formula & case & theory & remark & nuclear quadrupole coupling constant C_Q of ⁶⁷Zn [MHz] & η$_Q$ \\
\hline
amorphous InGaZnO$_4$ (a-InGaZnO$_4$) & Zn atom (bonded to 4 O; 3.11 Å from the defect) at an O vacancy holding one H (charge +1; as H on metal; the missing O was bonded to 1 In, 1 Ga and 2 Zn; nearest metals Zn at 2.1 Å, Ga at 2.1 Å, In at 2.1 Å, Zn at 2.3 Å and Zn at 3.3 Å) & r2SCAN & such values missed their lab check; a learned potential made the glass & -14.1 & 0.34 \\